DFT results

We ran rev-vdW-DF2 on surface Co(CO)4 splitting into Co(CO)3 and CO, all adsorbed, on Co/Si-terminated CoSi(100) precovered with 5.1 CH3 per nm² (1.17 nm² cell) (remark: this method missed its lab check on clean surfaces' barriers; the barrier may be too low, as DFT didn't follow the whole path; no saddle was found on the path; the clean surface's value is doubtful) and found that its shift in the gas-referenced energy maximum of the proposed path relative to the clean surface is 0.58 eV.